Simulation summary

When GdNiZn (11-21) (space group P-62m) is calculated with DFT (r2SCAN), the adsorption energy of intact H2S (r²SCAN) is -0.64 eV.
We ran PBEsol+U+V on RuNbO4 (space group I41md) (element: Ru) and found that its mean linear-response U is 5.98 eV, its average metal–ligand intersite Hubbard V from linear response is 1.33 eV and its d character of the VBM (PBEsol+U+V) is 36 %.